Calculated properties

With r2SCAN, we obtain for ZnOs2U2 [Immm] a CIE 1976 lightness of 79, a CIELAB a* (+ red, − green) of 0.00, a b* of 1 and a chroma (C*ab) of 1.
Calculations on Pd2ScSb [Pmmn] with r2SCAN yield a CIE 1976 lightness of 76, a CIELAB a* (+ red, − green) of 1, a b* of 2 and a chroma (C*ab) of 2.
With r2SCAN, we obtain for Zn4TaTi [F-43m] a CIE 1976 lightness of 77, a CIELAB a* (+ red, − green) of -1, a b* of 4 and a chroma (C*ab) of 5.
With r2SCAN, we obtain for Pd2IrY3 [Cmmm] a CIE 1976 lightness of 74, a CIELAB a* (+ red, − green) of 6, a b* of 10 and a chroma (C*ab) of 12.
With r2SCAN, we obtain for Pt6LaCa8 [R-3] a CIE 1976 lightness of 64, a CIELAB a* (+ red, − green) of 15, a b* of -12 and a chroma (C*ab) of 20.
With r2SCAN, we obtain for HfTiIrPd [F-43m] a CIE 1976 lightness of 71, a CIELAB a* (+ red, − green) of 6, a b* of 20 and a chroma (C*ab) of 21.
Calculations on AlGa6Ag3 [P-3m1] with r2SCAN yield a CIE 1976 lightness of 92, a CIELAB a* (+ red, − green) of 1, a b* of -1 and a chroma (C*ab) of 1.
With r2SCAN, we obtain for Pt7YSi2 [I4/mmm] a CIE 1976 lightness of 78, a CIELAB a* (+ red, − green) of 3, a b* of 0.00 and a chroma (C*ab) of 3.
With r2SCAN, we obtain for CuNi [P-6m2] a CIE 1976 lightness of 84, a CIELAB a* (+ red, − green) of 0.00, a b* of 4 and a chroma (C*ab) of 4.
Calculations on Co2Ti2Zr [Cmc2_1] with r2SCAN yield a CIE 1976 lightness of 78, a CIELAB a* (+ red, − green) of 0.00, a b* of -1 and a chroma (C*ab) of 1.
With r2SCAN, we obtain for YScAu6 [Pmm2] a CIE 1976 lightness of 78, a CIELAB a* (+ red, − green) of 2, a b* of 10 and a chroma (C*ab) of 11.
Calculations on SnZn2CuSe4 [I-42m] with r²SCAN+rVV10 yield a CIE 1976 lightness of 55, a CIELAB a* (+ red, − green) of 1, a b* of -6 and a chroma (C*ab) of 6.